With r2SCAN meta-GGA, we obtain for Hf3 N4 Sc2 (C2/m) a modulus of rigidity of 136 GPa and a tensile modulus of 336 GPa.

With r2SCAN meta-GGA, we obtain for C2 Hf1 Nb2 (Immm) a modulus of rigidity of 138 GPa and a tensile modulus of 341 GPa.

Calculations on Sc3 Si1 Te2 (C2/m) with r2SCAN meta-GGA yield a modulus of rigidity of 45 GPa and a tensile modulus of 111 GPa.

With r2SCAN meta-GGA, we obtain for Ba3 O9 Ta2 Zn1 (P-3m1) a modulus of rigidity of 74 GPa and a tensile modulus of 190 GPa.